With r2SCAN+rVV10, we obtain for tetragonal As2CdSn2 (I41/amd, #141) a formation energy of -0.09 eV atom⁻¹.